DFT results

Formula & Case & Method & Remark & Result \\
\hline
amorphous gallium zinc oxide with an atomic Ga:Zn ratio of 2:1 & O atom (bonded to 2 Ga and 1 Zn; 2.96 Å from the defect) at an O vacancy (charge +2; the missing O was bonded to 2 Ga and 1 Zn; nearest metals Zn at 2.6 Å, Ga at 2.9 Å, Ga at 3.0 Å, Ga at 3.1 Å and Ga at 3.2 Å) & r²SCAN & such values missed their lab check; a learned potential made the glass & ¹⁷O QCC (C_Q) 5.58 MHz; quadrupolar asymmetry parameter η$_{Q}$ 0.33 \\
the gas-phase dissociative ionization e⁻ + SiH2(OSiMe3) → SiH2 + OSiMe3⁺ (rearranged) + 2 e⁻ & - & B2GP-PLYP-D3(BJ)//ωB97X-D3(BJ) & not checked against measurements & thermodynamic threshold (T = 0 K) 10.54 eV \\
monoclinic ZrO$_{2}$ & nitrogen replacing oxygen complexed with an oxygen vacancy, global-minimum configuration found for each charge state & HSE & not checked against measurements & relaxation volume of the defect with charge 0 -0.1 Å^3 \\
GaN (wurtzite), Lu content 8.33% of cation sites & (0001) film, ε$_{xx}$ = ε$_{yy}$ = -3%, single SQS cell (Ga$_{44}$Lu$_{4}$N$_{48}$) & r2SCAN+rVV10 & this method missed its lab check & electronic dielectric constant in the basal plane 5.37; high-frequency relative permittivity ε$_{∞}$ along c 5.73 \\